When In3Mg9Ba2 (C2/c) is calculated with DFT (r2SCAN), the electrons outside the atoms per formula unit is 0.83.

When PaCu2F8 (I-42m) is calculated with DFT (r2SCAN), the net magnetic moment is 0.09 μB/atom.

When PaGa2InCl8 (P2/m) is calculated with r2SCAN+rVV10 shifted to the HSE06 gap, the calculated onset above band gap is 0.30 eV, the onset of direct absorption at 10 per μm is 2.89 eV, the direct absorption at 589 nm is 0.00 per μm and the efficiency of an ideal solar cell 0.5 μm thick by direct absorption is 11.3 %.

When MgFe2P2O8 (P1) is calculated with r2SCAN+U shifted to the HSE06 gap, the onset of direct absorption at 1 per μm is 3.43 eV, the calculated onset above band gap is 0.04 eV, the onset of direct absorption at 10 per μm is 6.39 eV, the direct absorption at 589 nm is 0.00 per μm and the efficiency of an ideal solar cell 0.5 μm thick by direct absorption is 0.3 %.